Computed values

Within r2SCAN, S substituting for B (SB) in hexagonal Pt₃B (P6₃22, no. 182) (site fraction 1/6) is found to have a unit-cell parameter a of 5.269 Å, a c lattice constant of 4.703 Å, a mean dopant-site bond length (CN = 6) of 2.275 Å and a relative change in volume per atom of 3.212 %. Within r2SCAN, Te substituting for P in Hg2SnSiP4 (I-4) (1 in 16) is found to have a unit-cell parameter a of 5.849 Å, a c lattice constant of 11.23 Å, a mean dopant-site bond length (CN = 4) of 2.824 Å and a relative change in volume per atom of 3.313 %. Within r2SCAN, Ca substituting for Sn (CaSn) in orthorhombic Cd₂SnO₄ (site fraction 1/4) is found to have a unit-cell parameter a of 5.607 Å, a b of 9.901 Å, a c lattice constant of 3.244 Å, a mean dopant-site bond length (CN = 6) of 2.294 Å and a relative change in volume per atom of 1.406 %. Ga substituting for Si (GaSi) (5-fold site) in tetragonal Sr₂Pd₄ZnSi₃ (P-4m2, no. 115) (6.67% Ga substitution) was studied in r2SCAN, where its unit-cell parameter a equals 4.361 Å, its c lattice constant equals 9.902 Å, its mean dopant-site bond length (CN = 5) equals 2.612 Å and its relative change in volume per atom equals 0.470 %.